Computed values

TiW (Fd-3m, #227) by r2SCAN -> absorption of a small sphere in water (400 to 700 nm) 13 μm²/μm³, absorption of a small sphere in water (700 to 1350 nm) 6.0 μm²/μm³
ZrVP (P4/nmm, #129) by r2SCAN -> absorption of a small sphere in water (400 to 700 nm) 13 μm²/μm³, absorption of a small sphere in water (700 to 1350 nm) 4.7 μm²/μm³